rev-vdW-DF2 run on N adatom on Ir(211) finished: minimum adsorbate–surface N–Ir distance = 1.84 Å